Br2 Cl4 K2 Mn1 [I4/mmm, No. 139] by r²SCAN+rVV10 (remark: doubtful) => hole eff. mass (directional harmonic avg.) 1.375 mₑ
Hf1 Mg1 O6 Sc2 [R3, No. 146] by MVS (remark: doubtful) => hole eff. mass (directional harmonic avg.) 4.904 mₑ